Computed values

Crystal; Space group; System; Functional; Remark; Result
RhPt4; R-3m; (10-11) surface, 9.5 Å film; DFT (r2SCAN); -; "nearest-neighbor distance averaged over all atoms 2.677 Å; distance between the top and bottom atomic planes of the slab 8.731 Å; shortest interatomic distance d_min 2.628 Å"
MoMgF6; C2/m, no. 12; 2D sheet, 1 layer; HSE06+D3; -; "nearest-neighbor distance averaged over all atoms 1.958 Å; thickness t measured between outermost atomic centres 2.446 Å; lattice parameter along the a axis 6.263 Å"
WCo; P63/mmc; (10-10) surface, 4.1 Å film; DFT (r2SCAN); -; "nearest-neighbor distance averaged over all atoms 2.388 Å; distance between the top and bottom atomic planes of the slab 2.754 Å; shortest interatomic distance d_min 2.257 Å"
Cs3Cl2Br; P-3m1, no. 164; (11-20) slab, 12.4 Å film; hybrid DFT (HSE06); -; "nearest-neighbor distance averaged over all atoms 3.455 Å; distance between the top and bottom atomic planes of the slab 10.20 Å; shortest interatomic distance d_min 3.398 Å"
Ru2NbTi; P4/mmm, no. 123; (1 1 0) slab, 10.8 Å film; DFT (r2SCAN); -; "nearest-neighbor distance averaged over all atoms 2.615 Å; distance between the top and bottom atomic planes of the slab 9.094 Å; shortest interatomic distance d_min 2.482 Å"
W2MoS6; Cm; sheet, 2 layers; r2SCAN+D3(BJ); -; "nearest-neighbor distance averaged over all atoms 2.403 Å; thickness t measured between outermost atomic centres 9.315 Å; mean interlayer distance 6.199 Å"
Cu4Ag5; I4/mmm, no. 139; (1 1 0) slab, 8.0 Å film; DFT (r2SCAN); -; "nearest-neighbor distance averaged over all atoms 2.607 Å; distance between the top and bottom atomic planes of the slab 6.169 Å; shortest interatomic distance d_min 2.376 Å"
IrFe5; P4/mmm, no. 123; (1 0 1) slab, 10.7 Å film; DFT (r2SCAN); -; "nearest-neighbor distance averaged over all atoms 2.478 Å; distance between the top and bottom atomic planes of the slab 9.943 Å; shortest interatomic distance d_min 2.391 Å"
AuRh2Hf2; P4/mbm, no. 127; (1 0 0) slab, 11.0 Å film; DFT-PBEsol; -; "nearest-neighbor distance averaged over all atoms 2.687 Å; distance between the top and bottom atomic planes of the slab 10.02 Å; shortest interatomic distance d_min 2.604 Å"
Au3Ag8; -; (100) film, about 9 Å thick ({510} on the underlying cubic axes), with Zn for the outermost Ag; DFT-PBEsol; -; "nearest-neighbor distance averaged over all atoms 2.745 Å; thickness t measured between outermost atomic centres 7.536 Å; substituent–host NN distance in the slab 2.577 Å"
Ga2InLa4; R-3m, no. 166; (10-11) slab, 13.4 Å film; DFT (r2SCAN); -; "nearest-neighbor distance averaged over all atoms 3.113 Å; distance between the top and bottom atomic planes of the slab 12.54 Å; shortest interatomic distance d_min 3.031 Å"
RuCaBa2O6; Fm-3m, no. 225; (1 1 0) slab, 11.7 Å film; DFT (r2SCAN); not the ground state; "nearest-neighbor distance averaged over all atoms 2.110 Å; distance between the top and bottom atomic planes of the slab 11.10 Å; shortest interatomic distance d_min 1.767 Å"
L12 NiFe3; -; (1 1 1) slab, 8.0 Å film; DFT-PBEsol; -; "nearest-neighbor distance averaged over all atoms 2.465 Å; distance between the top and bottom atomic planes of the slab 6.246 Å; shortest interatomic distance d_min 2.456 Å"
stannite InZn2CuS4; -; (1 0 0) slab, 8.1 Å film; DFT (r2SCAN); -; "nearest-neighbor distance averaged over all atoms 2.320 Å; distance between the top and bottom atomic planes of the slab 7.861 Å; shortest interatomic distance d_min 2.160 Å"
BiAuPtBaSb; P2_1/m, no. 11; (0 1 0) slab, 7.2 Å film; DFT (r2SCAN); -; "nearest-neighbor distance averaged over all atoms 2.876 Å; distance between the top and bottom atomic planes of the slab 5.366 Å; shortest interatomic distance d_min 2.572 Å"
MnGeCl4; C2/m, no. 12; 2D sheet, 2 layers; r2SCAN+rVV10; -; "nearest-neighbor distance averaged over all atoms 2.560 Å; thickness t measured between outermost atomic centres 8.698 Å; mean interlayer distance 5.816 Å"
Ca3Al2Si2; Immm; (010) surface, 11.1 Å film; DFT (r2SCAN); -; "nearest-neighbor distance averaged over all atoms 2.736 Å; distance between the top and bottom atomic planes of the slab 9.569 Å; shortest interatomic distance d_min 2.439 Å"
CoLaGe2; Cmcm, no. 63; (0 0 1) slab, 6.3 Å film; DFT (r2SCAN); -; "nearest-neighbor distance averaged over all atoms 2.553 Å; distance between the top and bottom atomic planes of the slab 4.297 Å; shortest interatomic distance d_min 2.327 Å"
Ag2LaSrGe2; P-3m1, no. 164; (11-20) slab, 9.1 Å film; DFT (r2SCAN); -; "nearest-neighbor distance averaged over all atoms 2.774 Å; distance between the top and bottom atomic planes of the slab 6.824 Å; shortest interatomic distance d_min 2.563 Å"
K2PbSSe; P21/m; (010) surface, 4.3 Å film; hybrid DFT (HSE06); -; "nearest-neighbor distance averaged over all atoms 2.787 Å; distance between the top and bottom atomic planes of the slab 3.623 Å; shortest interatomic distance d_min 2.528 Å"
SrY2Ni4Ga2; C2/m; (010) surface, 4.1 Å film; DFT (r2SCAN); -; "nearest-neighbor distance averaged over all atoms 2.513 Å; distance between the top and bottom atomic planes of the slab 2.893 Å; shortest interatomic distance d_min 2.360 Å"
RhZnF6; R-3, no. 148; (10-10) slab, 5.8 Å film; DFT (r2SCAN); -; "nearest-neighbor distance averaged over all atoms 1.901 Å; distance between the top and bottom atomic planes of the slab 6.564 Å; shortest interatomic distance d_min 1.822 Å"
Rb2TiF5; Immm; (010) surface, 9.5 Å film; DFT (r2SCAN); -; "nearest-neighbor distance averaged over all atoms 2.136 Å; distance between the top and bottom atomic planes of the slab 8.636 Å; shortest interatomic distance d_min 1.884 Å"
CoRh3Ru3; R3m, no. 160; (11-20) slab, 6.6 Å film; DFT (r2SCAN); -; "nearest-neighbor distance averaged over all atoms 2.519 Å; distance between the top and bottom atomic planes of the slab 5.178 Å; shortest interatomic distance d_min 2.342 Å"
Ga2PtCa; Cmcm, no. 63; (0 1 0) slab, 10.1 Å film; DFT (r2SCAN); -; "nearest-neighbor distance averaged over all atoms 2.674 Å; distance between the top and bottom atomic planes of the slab 8.589 Å; shortest interatomic distance d_min 2.564 Å"
Ta2WMn; Pmma; (001) surface, 8.8 Å film; DFT (r2SCAN); -; "nearest-neighbor distance averaged over all atoms 2.643 Å; distance between the top and bottom atomic planes of the slab 6.500 Å; shortest interatomic distance d_min 2.618 Å"
VZr2Te6; C2/m, no. 12; 2D sheet, 2 layers; r2SCAN+D3(BJ); -; "nearest-neighbor distance averaged over all atoms 2.814 Å; thickness t measured between outermost atomic centres 10.39 Å; mean interlayer distance 6.743 Å"
RbBS2; R-3c, no. 167; (11-20) slab, 7.9 Å film; hybrid DFT (HSE06); -; "nearest-neighbor distance averaged over all atoms 2.147 Å; distance between the top and bottom atomic planes of the slab 6.897 Å; shortest interatomic distance d_min 1.761 Å"
FeCaBa2O6; Fm-3m, no. 225; (1 1 0) slab, 5.8 Å film; DFT-PBEsol; -; "nearest-neighbor distance averaged over all atoms 2.020 Å; distance between the top and bottom atomic planes of the slab 4.831 Å; shortest interatomic distance d_min 1.663 Å"
Mo4W2Nb; Fmmm, no. 69; (1 1 0) slab, 3.9 Å film; DFT (r2SCAN); -; "nearest-neighbor distance averaged over all atoms 2.458 Å; distance between the top and bottom atomic planes of the slab 2.353 Å; shortest interatomic distance d_min 2.291 Å"
Pr2NBi; P4/nmm, no. 129; (1 0 0) slab, 4.6 Å film; DFT-PBEsol; -; "nearest-neighbor distance averaged over all atoms 2.417 Å; distance between the top and bottom atomic planes of the slab 2.516 Å; shortest interatomic distance d_min 2.161 Å"
BaMg5Ga2; Immm; (100) surface, 11.2 Å film; DFT (r2SCAN); -; "nearest-neighbor distance averaged over all atoms 2.830 Å; distance between the top and bottom atomic planes of the slab 8.872 Å; shortest interatomic distance d_min 2.700 Å"